Calculated properties

formula  symmetry  theory  E_mix (ref. BN and BAs, both F4̄3m) [meV/atom]
B₄As₃N  P4̄3m  r2SCAN  480.0